| Crystal | Symmetry | Functional | Result |
|---|---|---|---|
| Cu2 Mg1 Sn1 Te4 | I-42m, No. 121 | r2SCAN with the gap of HSE06, with independent particles | film extinction coefficient at 532 nm 0.77; film refractive index at 532 nm 2.74 |
| Pt2 Sc5 | Ibam, No. 72 | r²SCAN | volume per atom 20.5 Å3/atom |